Computed values

Within r2SCAN+rVV10, GaMe3 adsorbed on amorphous SiO2 with 2.1 OSiMe3 and 2.1 OH per nm² (coverage 0.69 per nm², intact) (remark: not checked against measurements; distant slab atoms move, so it may depend on the cell's size; one small patch, and a learned potential made the glass; the surface is metastable, as it has a lower form) is found to have an E_slab+ads − E_slab − E_ads,free of -0.79 eV.